formula, space group, theory, plasma energy [eV], rms band velocity at the Fermi level [×10⁵ m/s], figure of merit ρ0λ [×10⁻¹⁶ Ω m²], "ωp,min [eV]", largest principal plasma frequency [eV], ρ0λ along the best axis [×10⁻¹⁶ Ω m²]
Mg3Pd2AuIn3, P-62m, DFT (r2SCAN), 5.27, 9.15, 17.6, 5.22, 5.29, 16.1